Computed values

compound & space group & method & ΔH$_{f}$ [eV/atom] \\
\hline
PbMg$_{40}$Zn$_{7}$N$_{32}$ & Imm2, No. 44 & r²SCANh & -0.65 \\